Computed values

InGa3Se2S2 (P3m1), +3.6% biaxial strain in the (10-10) plane; DFT-LDA; harmonic mean of the directional hole effective masses: 0.254 m_0
HfTiO4 (hafnium titanate) (P21/m); DFT (PBEsol) (remark: doubtful); harmonic mean of the directional hole effective masses: 1.131 m_0
Zn3MgO4 (Pmm2), +1.6% strain along [100], no Poisson relaxation; PBE+U (remark: doubtful); harmonic mean of the directional hole effective masses: 0.730 m_0
ZnHgS2 (P63mc), sheared by +6.75% between the [1-100] and [0001] axes; DFT (PBEsol); harmonic mean of the directional hole effective masses: 0.166 m_0; energy relative to the unstrained structure: 6.509 meV/atom; shear component of the stress tensor: 1.393 GPa